First-principles data

[optB88-vdW] NbSiC₂ (space group P3m1), N_{C} (site 1 of 6), 5.56% N-doped: density of states within about 0.4 eV of the Fermi energy = 0.377 states/eV per atom
[LDA] CoFe (110) (space group Pm3̄m), thickness t = 6.0 Å: density of states within about 0.2 eV of the Fermi energy = 0.784 states/eV per atom, degree of spin polarisation around EF = -53.77 %, maximum local spin moment = 2.800 μB
[optB86b-vdW] CaF2-type CoSi₂ (111), thickness t = 15.5 Å: density of states within about 0.2 eV of the Fermi energy = 0.468 states/eV per atom
[PBE] Si3CGe2 (space group P3m1), neutral Cu interstitial, 36-atom cell (remark: doubtful: a reported test of magnetic order or of stability may not show what is said of it): max. displacement of host atoms = 1.294 Å
[HSE06@PBE] ordered InSe₀.₅S₀.₅ (space group R3m), sheet, layer number N = 1 (remark: doubtful): electron affinity χ = 4.33 eV
[PBE] WTe2, sheet: ionization energy = 4.64 eV
[MACE-MPA-0 (machine-learned potential)] ordered Ge₀.₂₅Si₀.₇₅ (112̄0) (space group P3m1), film thickness: 7.8 Å, termination: H: surface energy γ relative to the bulk crystal and gas-phase H₂ = 0.086 J/m²
[LDA] Ga₃PAsSb (112̄0) (space group P3m1), thickness t = 6.0 Å: average nearest-neighbour interatomic distance = 2.410 Å, height difference between the highest and lowest nuclei in the film = 4.902 Å, shortest nearest-neighbor distance = 2.306 Å
[r2SCAN] rock-salt AgCl (001) (space group Fm3̄m), thickness t = 16.8 Å (remark: doubtful: it includes the strain energy of another functional's geometry): E_surf = 0.24 J/m²
[rSCAN] wurtzite SiC: calculated band gap Eg = 2.66 eV [expt.: band gap 3.2 eV (2H)]
[PBE] WV₂MoO₁₀ (space group P4̄), sheet, layer number N = 1: magnetic moment per atom = 0.14 μB per atom
[PBEsol] Zn2SO (space group P4/mmm), (110) surface, 7.1 Å film: electron affinity χ = 4.74 eV
[PBE] Ti2SiGe (space group Pmmm), Ga substituting for Ge, under -1.2% of biaxial strain in the (100) plane (on the ordered crystal's own axes), 1 in 8: substitution energy E_sub = 0.08 eV
[r2SCAN+rVV10] PdSi (001) (space group Pmmn), thickness t = 10.0 Å (remark: doubtful: it includes the strain energy of another functional's geometry): E_surf = 1.37 J/m²
[PBE] NbW₂CN₂ (space group P3m1), neutral V_{W} (next to 3 C and 3 N), 24-atom simulation cell, with respect to the elemental phases: ΔEf = 2.59 eV
[PBE] β-MoSi2 (space group P6222), W substituting for Mo, 1 in 9: substitution energy E_sub = 0.57 eV
[PBEsol] Al3InGa2As6 (space group P1): ΔEf = -0.35 eV atom⁻¹
[PBE] dhcp Co (0001), thickness t = 13.9 Å: magnetic moment per atom = 1.60 μB per atom
[PBE+D3(BJ)] Hf₂TiS₆ (space group C2/m): hole conductivity effective mass (directional harmonic mean) = 0.565 m0
[RPBE] ordered W₀.₅Mo₀.₅Si₂, (100) film, t_film ≈ 8 Å, surface ∥ parent {001}_tet, Al replacing the outermost Si: work function = 3.20 eV
[PBE] NbAs (100) (space group I4₁md), thickness t = 8.6 Å: work function = 4.58 eV
[LDA] SnGeSi (space group P3m1), Bi_{Sn} (next to 4 Si), site fraction 1/8: density of states within about 0.4 eV of the Fermi energy = 0.195 states/eV per atom
[mBJ] Ba₃Mn₂O₈ (space group R3̄m): maximum local spin moment = 1.399 μB
[r2SCAN] TiAl (space group P3̄m1), Nb_{Ti}, site fraction 1/18: density of states within about 0.4 eV of the Fermi energy = 0.746 states/eV per atom